{"compound": "(101)-oriented α-cristobalite SiO2 with a single-silanol surface concentration of 4.9 × 10¹⁴ cm⁻²", "system": "C atom (in C13H17O4Zr; bonded to H, O and 2 C; one of 2 alike) of the adsorbed product of the step O-Zr(MeCp)2(OMe)* + O3 → O-Zr(MeCp)(OMe)(MeCpO3)* (earlier: Zr(MeCp)2Me(OMe) binds at O-H and loses Me as CH4), 0.61 nm⁻² coverage", "method": "HSE06 ΔSCF on r2SCAN+rVV10 geometries", "remark": "its lab check passed, but had no case like this; the product may have lower forms", "C 1s core ionization energy (relative to the vacuum level of the surface with no adsorbate, calibrated using one experimental peak) [eV]": 292.31}